DFT results

When B3PAsSb [P3m1] is calculated with PBE+D3, the hole mass (harmonic mean over directions) is 0.256 m_e.
We ran mBJ on Cu2GaAlO4 [C2/m] (remark: doubtful) and found that its hole mass (harmonic mean over directions) is 3.040 m_e.
When Pb2ZrTiO6 [R3m] (uniaxial [0001] strain of -3%) is calculated with AM05, the hole mass (harmonic mean over directions) is 0.561 m_e.
We ran DFT-PBEsol on Rb5CuSe3 [P-62m] (ε_biax = +1% in the (11-20) plane) (remark: doubtful) and found that its hole mass (harmonic mean over directions) is 2.695 m_e.
When Li5PS4Cl2 [Amm2] (ε_biax = +0.5% in the (001) plane) is calculated with DFT-r2SCAN, the hole mass (harmonic mean over directions) is 1.537 m_e, the energy relative to the unstrained cell is 0.129 meV/atom and the mean in-plane stress, positive in tension is 0.364 GPa.
We ran DFT-PBEsol on Na2TaNbO6 [Fm-3m] (-1% uniaxial strain along [110]) (remark: doubtful) and found that its hole mass (harmonic mean over directions) is 1.598 m_e.
We ran revTPSS on rutile-type ZrO2 and found that its hole mass (harmonic mean over directions) is 1.923 m_e.
We ran DFT-PBEsol on ordered MgSe0.75Te0.25 [Cm] (remark: doubtful) and found that its hole mass (harmonic mean over directions) is 0.557 m_e.
We ran WC on TiSiO4 [P-421m] and found that its hole mass (harmonic mean over directions) is 1.921 m_e.
We ran PBE+D3(BJ) on In8Te2Se3S3 [Pm] ((001) biaxial strain, ε_∥ = +1.5%, ε_⊥ = 0) (remark: doubtful: the gap is so narrow that the bands may be inverted) and found that its hole mass (harmonic mean over directions) is 0.112 m_e.
When K4ZnP2 [R-3m] is calculated with SCAN (remark: doubtful), the hole mass (harmonic mean over directions) is 2.709 m_e.
When SrPbF4 [P4/nmm] is calculated with rev-vdW-DF2 (remark: doubtful), the hole mass (harmonic mean over directions) is 3.107 m_e.
We ran mBJ on CaMgNF [I-4m2] and found that its hole mass (harmonic mean over directions) is 1.010 m_e.
We ran DFT-PBE on KSrCl3 [P4/mbm] (remark: doubtful) and found that its hole mass (harmonic mean over directions) is 1.918 m_e.
When an atomically thin sheet of GeSnS2Se2 (uniaxial strain ε_xx = -2.4%, x ∥ shortest lattice vector) is calculated with DFT-r2SCAN, the hole mass (harmonic mean over directions) is 0.402 m_e, the energy relative to the unstrained cell is 5.537 meV/atom and the uniaxial stress, positive in tension is -1.958 N/m.
When ScGaO3 [P63/mmc] is calculated with DFT-PBEsol, the hole mass (harmonic mean over directions) is 1.080 m_e.
When an atomically thin sheet of AlSe (keeping the GaSe lattice) is calculated with DFT-r2SCAN, the hole mass (harmonic mean over directions) is 2.683 m_e.
When wurtzite ZnO is calculated with DFT-r2SCAN, the hole mass (harmonic mean over directions) is 0.561 m_e. Experimentally, ZnO (P63mc) has a hole mass of 0.59 m_e (wurtzite, single value).
When Ta2O5 [Pmmn] (+1.5% biaxial strain in the (100) plane) is calculated with PW91, the hole mass (harmonic mean over directions) is 2.370 m_e.
When CsPbIF2 [P4/mmm] is calculated with AM05, the hole mass (harmonic mean over directions) is 0.268 m_e, the shear modulus (Hill average) is 11.80 GPa, the Young's modulus (Hill average) is 31.32 GPa, the elastic constant C11 is 67.85 GPa and the elastic constant C12 is 30.76 GPa.
When Al4PAs2Sb [Pm] is calculated with LAK, the hole mass (harmonic mean over directions) is 0.369 m_e.
We ran RPBE on ordered Hf0.5Ti0.5O2 [I-4m2] and found that its hole mass (harmonic mean over directions) is 2.792 m_e.
When fluorite-type BaCl2 (+1.5% [001] uniaxial strain, lateral dimensions fixed) is calculated with WC, the hole mass (harmonic mean over directions) is 1.161 m_e.
When Mo2S2SeTe [P3m1] is calculated with PBE+D3(BJ), the hole mass (harmonic mean over directions) is 0.985 m_e.